Formula & Symmetry & Case & Method & Remark & Result \\
\hline
HfZrO4 & P-1 & point defect Co_i, ordered alloy, chemical potentials referenced to the elemental phases & r2SCAN with HSE06 band edges & a lower state may be missing; not checked against measurements & energy of defect formation with the Fermi level at the gap centre 1.74 eV; stable charge state q at midgap E_F 2 e \\
SiF3CH3 on the Si/Ti-terminated C54 TiSi2(131) surface (a < b < c setting) & - & - & detailed balance with unit sticking on rev-vdW-DF2 & this method missed its lab check on binding energies & log₁₀ of the desorption rate coefficient in s⁻¹ at 200 °C 8.3; log₁₀ of the desorption rate coefficient in s⁻¹ at 300 °C 9.5; log₁₀ of the desorption rate coefficient in s⁻¹ at 400 °C 10.4 \\
RhCp(CO)2 adsorbed on Rh(211) precovered with 11.2 H per nm² & - & slab area 1.78 × 10⁻¹⁴ cm² per cell & optB88-vdW//rev-vdW-DF2 & the same calculation in rev-vdW-DF2 missed its lab check on clean surfaces; an adsorbate's ring lies on the surface, and has nearly left its metal; a bond is so stretched that an adsorbate may be little more than its pieces; it may split as it lands & coverage-induced change in adsorption energy from the clean surface (positive if weaker) 1.27 eV \\
amorphous InGaO_x (In/Ga = 1/2) & - & O atom (bonded to 2 In and 1 Ga at 1.85 to 2.12 Å), pristine, quenched model 4 & r2SCAN meta-GGA & such values missed their lab check; a learned potential made the glass & oxygen-17 quadrupolar coupling C_Q 5.21 MHz; EFG asymmetry parameter η 0.26 \\
RuAl & Pm-3m & In migration by the vacancy mechanism, on Ru's site, paired with a vacancy of Ru & r2SCAN meta-GGA & not checked against measurements; an upper bound; activation energies built on it missed their lab check & migration energy for three-dimensional diffusion 2.39 eV; E_saddle,max (solute hops) − E_min (solute–vacancy pair) 1.98 eV \\
hydroxylated w-ZnO(0001) with a bridging OH coverage of 5.6 nm⁻² & - & C atom (in C10H14InO4; bonded to H and 2 C; one of 2 alike) of the adsorbed product of the step O-H* + In(acac)3 → O-In(acac)2* + Hacac, adsorbed at a surface density of 0.92 × 10¹⁴ per cm² & HSE06 ΔSCF on r2SCAN+rVV10 geometries & its lab check passed, but had no case like this; the slab has an unscreened polarization field; the slab's own field lowers the top's lines by roughly 0.2 eV against the substrate's; the product may have lower forms & C 1s binding energy (referenced to the vacuum level of the adsorbate-free surface, calibrated to one measured line) 287.98 eV \\
alpha-Al2O3 & R-3c & Ca on Al's site next to Y on Al's site, charge -1 & r2SCAN meta-GGA & such values missed their lab check & initial-state shift in O 1s core-electron binding energy (ΔCEBE) from its perfect-crystal value, for a single atom 3.3 Å from the defect center -0.58 eV; initial-state shift in O 1s core-electron binding energy (ΔCEBE) from its perfect-crystal value, for a single atom 3.5 Å from the defect center -0.62 eV; initial-state shift in O 1s core-electron binding energy (ΔCEBE) from its perfect-crystal value, for a single atom 3.7 Å from the defect center -1.16 eV; initial-state shift in O 1s core-electron binding energy (ΔCEBE) from its perfect-crystal value, for a single atom 4.0 Å from the defect center -0.59 eV \\
gaseous AlMe2(NiPr2) & - & name: (diisopropylamido)dimethylaluminium & binary-encounter-Bethe (BEB) theory on G0W0 levels//ωB97X-D3(BJ) & not checked against measurements & electron-impact total ionization cross section (TICS) at 70 eV 30.2 Å²; electron-impact total ionization cross section (TICS) at 100 eV 29.0 Å²; electron-impact total ionization cross section (TICS) at 200 eV 22.6 Å²; electron-impact total ionization cross section (TICS) at 500 eV 13.0 Å²; electron-impact total ionization cross section (TICS) at 1000 eV 7.85 Å² \\
amorphous In-Ga-Zn oxide (In:Ga:Zn = 3:2:1) & - & O atom (bonded to 2 In and 1 Ga; 1.71 Å from the defect) at interstitial H (charge +1; as a hydroxyl; nearest metals In at 2.4 Å, In at 2.6 Å, Ga at 3.0 Å, In at 3.1 Å and In at 3.3 Å) & HSE06 on r2SCAN geometries & such values missed their lab check; a learned potential made the glass & oxygen-17 quadrupolar coupling C_Q 1.60 MHz \\
amorphous InGaO_x (In/Ga = 2/1) & - & O atom (of a hydroxyl; neighbours In at 2.13 Å (which has 6 O), In at 2.29 Å (6 O), In at 2.31 Å (5 O); H at 0.989 Å; 0.99 Å from the defect) at interstitial H (charge +1; as a hydroxyl; nearest metals In at 2.3 Å, In at 2.6 Å, In at 2.7 Å, In at 2.7 Å and Ga at 3.0 Å) & r2SCAN ΔSCF & a learned potential made the glass; without the cell's charged background, about 0.2 eV higher per unit of positive charge & O 1s BE shift vs. mean O BE of the defect-free film 1.14 eV \\
GaSb(110) clean surface & - & reaction Zn(CH3)2(g) → ZnCH3* + CH3* (dissociative adsorption; ZnCH3 goes to the Sb atom and CH3 to the Ga atom) at two bonded surface atoms (bare Ga and bare Sb), slab model with a 1.58 nm² lateral cell & rev-vdW-DF2//r2SCAN+rVV10 & r2SCAN+rVV10 missed its lab check on barriers & ΔE‡ (from the adsorbed state) 0.34 eV; TS energy vs. separated reactants -0.15 eV; E_a,rev 0.78 eV; energetic span of the reaction path (largest rise from any state to a later one) 0.34 eV \\
3C-SiC (space group F-43m) doped with 3.0×10²¹ cm⁻³ Ti occupying 6.25% of the C sites & - & ordered doping, neutral 3m-symmetry centers, lattice parameters constrained to undoped r2SCAN values, excluding spin-orbit coupling & HSE06 on r2SCAN geometries & not checked against measurements; the valence band edge is ill-defined & calculated centroid of the second-lowest in-gap impurity band, measured from the valence band maximum 1.82 eV; calculated E_min − E_VBM of the second-lowest impurity band in the gap 1.23 eV; calculated top of the second-lowest impurity band in the band gap, measured from the valence band maximum 2.06 eV; filled fraction of the second-lowest in-gap dopant band 100 %; second-lowest in-gap impurity-band weight on Ti 45 %; titanium-neighbour weight of the 2nd-lowest impurity band in the gap 24 % \\
cubic BAs & F-43m & K on B's site, with the pure elements as reservoirs & HSE06 hybrid DFT & not converged with the cell's size; not checked against measurements & energy of defect formation with the Fermi level at the gap centre 7.59 eV; stable charge state q at midgap E_F 0.00 e; defect formation energy of the +1 charge state for E_F at the valence band edge 7.23 eV; defect formation energy of the 0 charge state for E_F at the valence band edge 7.59 eV; defect formation energy of the -1 charge state for E_F at the valence band edge 8.54 eV; defect formation energy of the -2 charge state for E_F at the valence band edge 9.98 eV \\
diamond-cubic Ge & Fd-3m & Hg on Ge's site, at the measured lattice, charge -1, spin 1/2, about Cs symmetry, nucleus: Ge with 4 Ge at 2.44 to 2.46 Å, 6.23 Å from the atom with the most spin, mean of 2 alike & PBEsol on HSE06 geometries & probably depends on the cell's size; sensitive to the k-mesh; the isotropic part lacks core polarization & ⁷³Ge Fermi contact hyperfine interaction -4.10 MHz; anisotropic ⁷³Ge hyperfine coupling constant b (A∥ = a + 2b) -1.58 MHz \\
monoclinic ZrO2 & P21/c & point defect Pb_Zr, spin magnetic moments of 1 and 0 μB in charge states +1 and 0, respectively & HISS & the host also self-traps holes; from an extrapolated curve; such barriers missed their lab check, and real ones can be far lower & classical thermal barrier for hole capture from the 1D configuration-coordinate model, starting charge state 0 0.06 eV; Marcus barrier for valence-band hole capture by the 0 charge state 0.06 eV \\
model 3 of the SiO2/Si(001) interface & - & O atom (bonded to 2 Si at 1.62 to 1.64 Å with an angle of 140°; 4.1 Å from the defect's centre; 0.6 Å into the amorphous SiO2 from the interface) at a Si vacancy with added H (charge -1; 3.0 Å into the Si from the interface) in a stack & PBEsol ΔSCF on HSE06 geometries & atoms' shifts narrowly missed their lab check; one small model of the interface; atoms move off their sites & O 1s core-level shift with respect to the mean binding energy in the interior of a-SiO2 without the defect -1.18 eV; initial-state component of the O 1s binding-energy shift, referenced to the average peak position inside the pristine a-SiO2 -0.26 eV; final-state relaxation component of the oxygen 1s photoemission shift from the average line inside the amorphous SiO2 before the defect is introduced -0.92 eV \\